Calculated properties

* KCuS (Cmcm): DFT (PBEsol) lowest zone-centre optic mode frequency (negative when imaginary) 61.51 1/cm, mean high-frequency relative permittivity 3.837, polarization-averaged long-wavelength refractive index 1.959
* InPbSb (P63mc): DFT (PBEsol) lowest zone-centre optic mode frequency (negative when imaginary) 37.07 1/cm
* cubic Ta3Te (Pm-3n, No. 223): DFT (PBEsol) lowest zone-centre optic mode frequency (negative when imaginary) 89.54 1/cm, electron-phonon coupling strength λ 0.739, electronic mean free path ℓ at 300 K 3.842 nm
* Y4Hg3Zn (P4/mmm), at 8 GPa: MACE-MPA-0 (machine-learned potential) lowest zone-centre optic mode frequency (negative when imaginary) 46.77 1/cm
* rhombohedral BaBi2S4 (R-3m, No. 166): r2SCAN+rVV10 lowest zone-centre optic mode frequency (negative when imaginary) 26.87 1/cm
* tetragonal KP3 (I4/mcm, No. 140): r2SCAN+D3(BJ)-ATM lowest zone-centre optic mode frequency (negative when imaginary) 21.27 1/cm, mean high-frequency relative permittivity 5.475, polarization-averaged long-wavelength refractive index 2.340
* monoclinic Ca2Ti2SnSiO10 (C2, No. 5), (010) biaxial strain, ε_∥ = +2.25%, ε_⊥ = 0: DFT (PBEsol) lowest zone-centre optic mode frequency (negative when imaginary) -202.6 1/cm
* orthorhombic VWNbC3 (Imm2, No. 44): DFT (PBEsol) lowest zone-centre optic mode frequency (negative when imaginary) 103.2 1/cm
* orthorhombic BaCaNi2Ru2Ge4 (C222, No. 21): DFT (PBEsol) lowest zone-centre optic mode frequency (negative when imaginary) 91.89 1/cm
* K2BaSrI6 (R3): DFT (PBEsol) lowest zone-centre optic mode frequency (negative when imaginary) 25.10 1/cm, mean high-frequency relative permittivity 3.183, polarization-averaged long-wavelength refractive index 1.784, refractive index difference n_e − n_o -0.001
* rhombohedral Bi3AsSe6 (R3m, No. 160), +2% (0001) biaxial strain: r2SCAN+D3(BJ) lowest zone-centre optic mode frequency (negative when imaginary) -52.73 1/cm
* tetragonal La6Pb3O2 (I4/mmm, No. 139): r2SCAN meta-GGA lowest zone-centre optic mode frequency (negative when imaginary) 36.93 1/cm